Crystal  Theory  Remark  Energy required to break the bond at T = 0 K [eV]
the gas-phase dissociation AsEt3 → AsEt2 + C2H5  PBE0-D3(BJ)//ωB97X-D3(BJ)  not checked against measurements  2.55